First-principles data

Fe7Ni5 in P4/mmm; r²SCAN; net spin moment 1.93 μB/atom
Fe6CoSi in R-3m; r²SCAN; max. atomic moment 2.84 μB; net magnetization 2.16 T; abs(P(E_F)) 20 %; E(lowest non-FM order) − E(FM) 157 meV per magnetic atom
Y4IrCu3 in Pmm2; r²SCAN; formation energy per atom -0.43 eV per atom
AgInSiS4 in I-4; the study of doping limits (r2SCAN, against HSE06's band edges); depth of the n-type pinning level below the bottom of the conduction band 0.897 eV
Na3ErBr6 in P21/c; r2SCAN+rVV10 (remark: 4f moments left out); net spin moment 0.00 μB/atom
BaAl2Si2(100) surface in Pnma; r²SCAN; work function φ 2.31 eV
spinel ZnIn2O4 in Fd-3m; DD-r2SCANH with spin-orbit coupling; computed energy band gap 3.95 eV
Hf4CoBi2 in I4/mcm; r²SCAN; elastic shear modulus 56 GPa; tensile modulus 139 GPa
Ca3SiO in Pnma; r2SCAN+rVV10; net spin moment 0.00 μB/atom
orpiment (As2S3), v(As)⁰ center, As-rich; r2SCAN+rVV10; E_form 1.55 eV
Ca2PbI6 in R-3m; HSE; computed energy band gap 3.30 eV
LiNbWO6 in R3; r²SCAN; B_0 85 GPa
NiFeV4O12 in P2/m; r²SCAN (remark: the magnetic order is undecided); max. atomic moment 3.36 μB; net magnetization 0.35 T; abs(P(E_F)) 100 %; E(lowest non-FM order) − E(FM) -1 meV per magnetic atom
RbLaW2O8 in C2/m; HSE; computed E_g^dir 5.24 eV
AgSn2Sb3(111) surface in Cc; r2SCAN+rVV10 (remark: perhaps lowered by a distortion); surface energy σ 0.58 J m⁻²
Pb2TmSbO6 in C2/c; r2SCANh; mass per unit volume 9.48 g/cm3; E_compound − E_competing phases 22 meV atom⁻¹
Fe3Al2Si in P-3m1; r²SCAN; B_0 117 GPa
Mn2Ir(010) surface in Cmcm; r²SCAN; work function φ 4.42 eV
Mg16Co15PtGe16 in I-42m; r²SCAN; elastic shear modulus 52 GPa; tensile modulus 131 GPa
ordered Sb2Se2.625S0.375 in P-1, Sn(Se) center; the study of a defect (r2SCAN+rVV10, along one configuration coordinate); FWHM of the defect emission band at 300 K 0.31 eV; HR factor of the defect 19.7
Y4Cu2AuSb8(001) surface in P-4m2; RPBE; DFT (RPBE) adsorption energy for H* 0.33 eV; RPBE-calculated adsorption energy E_ads for OH -0.84 eV; RPBE adsorption energy of H relative to that of OH 1.17 eV
CaNi3Al2 in P6/mmm; r2SCAN+rVV10; formation energy per atom -0.45 eV per atom
Tc2FeCo in F-43m; r²SCAN; net spin moment 1.59 μB/atom
RhAuSn2(10-10) surface in P-3m1; r²SCAN; surface energy σ 0.95 J m⁻²
orthorhombic CaVO3; HSE; computed E_g^dir 1.76 eV; mass per unit volume 4.31 g/cm3; E_compound − E_competing phases 24 meV atom⁻¹; vs experiment: density 4.291 g/cm³ (perovskite type, X-ray cell volume)
PdCu6 in R-3m, (10-17) surface; r²SCAN; work function φ 4.73 eV
ZnMo2O4 in Fd-3m; r2SCAN+U; computed energy band gap 2.44 eV
LiLa3Ga10 in Pmmm; r2SCAN+rVV10; B_0 73 GPa
LiInSnO4 in Imma; r2SCAN+rVV10; formation energy per atom -1.97 eV per atom
Nd4PTe3 in Cmmm; r²SCAN (remark: 4f moments left out); net spin moment 0.00 μB/atom
Cu2VO3(PO4) in Cm, (11-1) surface; r2SCAN+U+rVV10 (remark: may be polar); surface energy σ 0.81 J m⁻²
EuMoO4 in I41/a; r²SCAN; formation energy per atom -2.77 eV per atom